crystal  space group  case  theory  remark  result
Hf2TiN3  P-3m1  -  PBEsol  -  compression modulus 285 GPa
TiSiO4  I-4m2  -  PBEsol+U  doubtful  m_h* (harmonic average over directions) 3.539 m₀
AlB2-type ZrB2  P6/mmm  -2.4% biaxial strain in the (11-20) plane  PBEsol  -  softest optical mode frequency at q = 0 (negative if unstable) 476.7 1/cm; electron-phonon coupling constant λ 0.110; electron MFP at 300 K 57.58 nm
hexagonal Li3P  -  -  MS2  without LO-TO splitting  maximum zone-center phonon frequency (no LO-TO splitting) 501 1/cm